Formula  Space group  System  Functional  Remark  Result
ZrNb3C2N2  P4/mmm  (110) surface, 11.1 Å film  r2SCAN meta-GGA  doubtful  density of states within about 0.2 eV of the Fermi energy 0.336 states/eV per atom
hexagonal Y6RuSb2(10-10)  P-62m  film 21.1 angstroms in thickness  r2SCAN meta-GGA  -  ⟨d_NN⟩ 3.035 Å; z_max − z_min of the slab's atomic positions 19.52 Å; minimum atomic pair distance r_min 2.791 Å
Co4InS8  F-43m  neutral Co-on-S antisite (3-fold site), 26-atom cell  r2SCAN meta-GGA  -  average outward breathing displacement of the defect's nearest neighbours 0.049 Å; largest displacement magnitude among host-lattice atoms 0.051 Å
rhombohedral YScCS(11-20)  R3m  film 7.1 angstroms in thickness  EV93  -  E_vac − E_VBM 3.09 eV